An ordered monolayer of the phosphonic acid C8H19O3P (R-PO(OH)2 → RPO3H* + ½ H2, R = octyl) on clean (110) facet of NiAl (3.46 molecules per nm², 2 per cell) was studied in rev-vdW-DF2 (remark: this kind of calculation missed its lab check; such changes were mostly too negative), where its Φ_coated − Φ_uncoated equals -1.68 eV.